Computed values

CuPd2Zn (Fm-3m, cubic); WC; average DOS within approximately ±0.2 eV of the Fermi level 0.176 states/eV per atom; Fermi velocity averaged over the Fermi surface 9.458 10⁵ m/s
C5Ta2W3 (Amm2, orthorhombic); AM05; average DOS within approximately ±0.2 eV of the Fermi level 0.524 states/eV per atom
C2NbSiW2 (Cm, monoclinic); BEEF-vdW; average DOS within approximately ±0.2 eV of the Fermi level 0.527 states/eV per atom
CrMoTa4Ti4 (P-1, triclinic), -2.4% biaxial strain in the (001) plane; r²SCAN; average DOS within approximately ±0.2 eV of the Fermi level 1.186 states/eV per atom; strain energy E_s 16.95 meV per atom; mean biaxial stress (tension positive) -6.773 GPa
CaSn2Bi (P4/mmm); LAK; average DOS within approximately ±0.2 eV of the Fermi level 0.500 states/eV per atom
AlPt2 (I4/mmm, tetragonal); r²SCAN; average DOS within approximately ±0.2 eV of the Fermi level 0.341 states/eV per atom; Fermi velocity averaged over the Fermi surface 9.029 10⁵ m/s; isotropically averaged Drude plasma energy 7.642 eV; intraband plasma frequency ω_p (E ∥ ab) 7.553 eV; free-carrier plasma energy in the c direction 7.818 eV; orientation-averaged ρλ product 8.871 10⁻¹⁶ Ω m²
N3Ti2Y (I4/mmm, tetragonal), at 6 GPa; GGA-PBEsol; average DOS within approximately ±0.2 eV of the Fermi level 0.385 states/eV per atom
Ta3Ru (Fm-3m); r²SCAN; average DOS within approximately ±0.2 eV of the Fermi level 0.593 states/eV per atom; Fermi velocity averaged over the Fermi surface 5.192 10⁵ m/s; isotropically averaged Drude plasma energy 5.784 eV; orientation-averaged ρλ product 10.19 10⁻¹⁶ Ω m²; energy difference ΔE with respect to the P4/mmm phase 76.10 meV per atom
ditungsten nitride (W2N) (P63/mmc, hexagonal); MS2; average DOS within approximately ±0.2 eV of the Fermi level 0.605 states/eV per atom
IrPt2 (P-3m1, trigonal); LDA; average DOS within approximately ±0.2 eV of the Fermi level 1.458 states/eV per atom; Fermi velocity averaged over the Fermi surface 4.089 10⁵ m/s
Mo3Ni (Pm-3n), on the lattice of Ta3Ni; LDA; average DOS within approximately ±0.2 eV of the Fermi level 1.263 states/eV per atom; largest local magnetic moment (spin contribution) 0.000 Bohr magnetons
Ti2CuPd5 (I4/mmm), -2.4% biaxial strain in the (001) plane; GGA-PBEsol (remark: doubtful: two programs disagree under PBEsol); average DOS within approximately ±0.2 eV of the Fermi level 1.043 states/eV per atom
CdPb2As2 (R-3m); r²SCAN+rVV10; average DOS within approximately ±0.2 eV of the Fermi level 0.256 states/eV per atom
In2S3Y (P-3m1, trigonal), on the lattice of YSc2S3; LDA; average DOS within approximately ±0.2 eV of the Fermi level 0.520 states/eV per atom
TiHfV2N4 (P3m1); HSE06; average DOS within approximately ±0.2 eV of the Fermi level 0.325 states/eV per atom
GaGeRh2 (Fm-3m, cubic), on the lattice of Co2GaGe; revTPSS; average DOS within approximately ±0.2 eV of the Fermi level 0.804 states/eV per atom; Fermi velocity averaged over the Fermi surface 2.968 10⁵ m/s
Ta3W (Fm-3m, cubic), on the lattice of V3W; LDA; average DOS within approximately ±0.2 eV of the Fermi level 0.703 states/eV per atom; Fermi velocity averaged over the Fermi surface 8.466 10⁵ m/s
Ge2MoNi2Pd (P4mm, tetragonal), -1.5% uniaxial strain along [001]; TPSS; average DOS within approximately ±0.2 eV of the Fermi level 0.826 states/eV per atom
CsBiN (C2/m), +1% biaxial strain in the (010) plane; r²SCAN; average DOS within approximately ±0.2 eV of the Fermi level 0.572 states/eV per atom; strain energy E_s 0.454 meV per atom; mean biaxial stress (tension positive) 0.173 GPa
AgMo3 (Cmmm, orthorhombic); LDA; average DOS within approximately ±0.2 eV of the Fermi level 0.635 states/eV per atom; Fermi velocity averaged over the Fermi surface 6.147 10⁵ m/s
AuNi2Pt3 (P4/mmm, tetragonal); HSE06; average DOS within approximately ±0.2 eV of the Fermi level 0.358 states/eV per atom; spin polarization ratio near the Fermi energy -26.97 %; largest local magnetic moment (spin contribution) 1.331 Bohr magnetons
HfVW2 (F-43m, cubic), on the lattice of NbVW2; r²SCAN; average DOS within approximately ±0.2 eV of the Fermi level 1.122 states/eV per atom; Fermi velocity averaged over the Fermi surface 5.057 10⁵ m/s; isotropically averaged Drude plasma energy 7.595 eV; orientation-averaged ρλ product 5.035 10⁻¹⁶ Ω m²
Ge3C (R3m); optB88-vdW; average DOS within approximately ±0.2 eV of the Fermi level 0.131 states/eV per atom
AlLa3O (Pm-3m, cubic); r²SCAN+D3(BJ); average DOS within approximately ±0.2 eV of the Fermi level 0.586 states/eV per atom